formula, space group, case, functional, remark, result
orthorhombic NiSi, Pmmn, -, DFT-PBE, -, density of states within about 0.2 eV of the Fermi level 0.290 states/eV per atom; mean Fermi velocity 5.680 10⁵ m/s
rhombohedral NbSSe, R3m, -, PBE+D3(BJ), -, density of states within about 0.2 eV of the Fermi level 0.886 states/eV per atom; mean Fermi velocity 2.318 10⁵ m/s
4H(b)-TaSe2, -, "nanosheet, 5L", PBE+D3(BJ), -, density of states within about 0.2 eV of the Fermi level 0.579 states/eV per atom
cubic Al12Mo(001) slab, Im-3, thickness t = 7.5 Å, DFT-PBEsol, doubtful, density of states within about 0.2 eV of the Fermi level 0.391 states/eV per atom
α-Zr, -, -, DFT-r2SCAN, -, density of states within about 0.2 eV of the Fermi level 0.853 states/eV per atom; mean Fermi velocity 3.376 10⁵ m/s
orthorhombic PdPtGeSi(100) slab, Pmn21, thickness t = 7.1 Å, optB88-vdW, -, density of states within about 0.2 eV of the Fermi level 0.395 states/eV per atom
orthorhombic Co2VTiSi2(100) slab, Pmn21, thickness t = 7.2 Å, DFT (LDA), -, density of states within about 0.2 eV of the Fermi level 1.186 states/eV per atom
monoclinic ordered NiGe0.5Si0.5(010) slab, P21/m, thickness t = 6.8 Å, DFT-PBE, -, density of states within about 0.2 eV of the Fermi level 0.433 states/eV per atom